DFT results

hybrid DFT (HSE06) gives a neutral O interstitial in FeCo3 (I4/mmm) (32-atom cell) a density of states within about 0.4 eV of the Fermi level of 0.286 states/eV per atom, a spin polarisation near the Fermi level of -29.17 % and a largest spin moment on one atom of 3.245 μB.
PET-MAD-S 1.6+D3(BJ) (machine-learned potential) gives Zr substituting for Sc (site 1 of 3) in ScAlN2 (P4mm) (1 in 12) a substitution energy of 0.58 eV.